formula  space group  system  functional  remark  result  lab value
vacancy of Se beside a vacancy of Se across the layer in free-standing monolayer GeSe (puckered)  -  -  dielectric-dependent range-separated hybrid r2SCAN  an unsure charge correction; such values missed their lab check  transition level above valence band (+2/+1) -0.13 eV; transition level below conduction band (+2/+1) 2.78 eV; transition level relative to the vacuum level (+2/+1) -5.64 eV  -
CaF₂  Fm3̄m, No. 225  As-for-F substitution  HSE06 hybrid DFT  a charge may not be stable; the host's gap may be too narrow  transition level above valence band (+2/+1) 5.23 eV; transition level below conduction band (+2/+1) 4.22 eV; transition level above valence band (+1/0) 5.37 eV; transition level below conduction band (+1/0) 4.08 eV  -
β-Si₃N₄  -  Sn-for-Si substitution, lowest-energy structure taken separately for each charge  DD-r2SCAN  not checked against measurements  transition level above valence band (0/-2) 4.88 eV; pressure coefficient of the transition level's height above the valence band (0/-2) -4 meV/GPa; pressure coefficient of the transition level's depth below the conduction band (0/-2) 18 meV/GPa  -
diamond cubic Si  Fd-3m  Er on Si's site  r2SCAN with HSE06 band edges  not converged with the cell's size; a charge may not be stable; this method missed its lab check; 4f levels left out  transition level above valence band (+1/0) 0.45 eV; transition level below conduction band (+1/0) 0.69 eV; transition level above valence band (0/-1) 0.67 eV; transition level below conduction band (0/-1) 0.47 eV  Si (Fd-3m): defect level below the conduction band 170 meV (for Er, donor, Er-related defect, thermal activation energy of photocurrent, junction photocurrent spectroscopy)